DFT results

BaSrNH (space group R3m) | r²SCAN | ε_∞ (r2SCAN) 5.71
CaSeBr (space group P2_1/c) | vdW-DF-cx | formation enthalpy -1.71 eV/atom
NaAlF4 (space group Cmcm) | PBEsol, harmonic | PBEsol frequency of the lowest zone-center optical mode (imaginary given as negative) 33 cm^-1 | highest zone-centre vibrational frequency in PBEsol neglecting LO–TO splitting 670 cm^-1 | lowest phonon frequency at cell-doubling q-points (PBEsol, negative if imaginary) -25 cm^-1 | largest imaginary phonon frequency from PBEsol (shown as negative, 0 if none) -25 cm^-1 | PBEsol highest phonon frequency ω_max 731 cm^-1
Cu20Ge19O30 (space group P2/m) | r²SCAN | spin polarization P of the electric current (P < 0 for minority spin) 0.0 % | maximum plasma frequency over all directions 4.61 eV | ρλ 27.7 10⁻¹⁶ Ω m² | ρ_0λ along the optimal transport axis 18.1 10⁻¹⁶ Ω m² | RMS Fermi velocity v_F,rms 7.07 10⁵ m/s
Li2GeBr4 (space group Fmm2) | HSE06 | theoretical smallest direct gap 2.29 eV
CsClF2 (space group R-3m) | HSE06 | theoretical band gap 5.74 eV
AgCuS (space group Cmcm) | r2SCAN+rVV10 | formation enthalpy -0.16 eV/atom
RaAgTeF (space group P4/nmm) | HSE06 | theoretical smallest direct gap 2.21 eV